crystal & case & theory & remark & energy of removal at the most favourable site found, using surface ligands where any are needed [eV] \\
\hline
F-adsorbed Si(100) (θ = 5.1 F/nm², clean starting surface: p(2×2), buckled dimers) & removal of one surface atom as SiF2(g), 1.18 nm^2 surface supercell & RPBE//r²SCAN+rVV10 & not checked against measurements; an upper bound & 3.66 \\